{"compound": "MgZr2S4", "space_group": "Cmmm", "method": "r2SCAN", "total magnetic moment per atom [μ_B/atom]": 0.00}
{"compound": "GdIBr2", "space_group": "C2/m", "method": "r²SCAN+rVV10", "total magnetic moment per atom [μ_B/atom]": 0.00}
{"compound": "GaCdCuS3", "space_group": "Cm", "method": "HSE06", "total magnetic moment per atom [μ_B/atom]": 0.00}
{"compound": "VSe2I2", "space_group": "C2/m", "method": "r²SCAN+rVV10", "total magnetic moment per atom [μ_B/atom]": 0.00}
{"compound": "CoFe3Nb2", "space_group": "P63/mmc", "method": "r²SCAN+rVV10", "remark": "the magnetic order is undecided", "total magnetic moment per atom [μ_B/atom]": 1.45}
{"compound": "Bi3GeS6", "space_group": "R-3", "method": "r²SCAN+rVV10", "total magnetic moment per atom [μ_B/atom]": 0.00}
{"compound": "MnSr2As2", "space_group": "Cmc21", "method": "r2SCAN", "total magnetic moment per atom [μ_B/atom]": 0.00}
{"compound": "alpha-Co2SiO4", "method": "r2SCAN", "total magnetic moment per atom [μ_B/atom]": 0.21}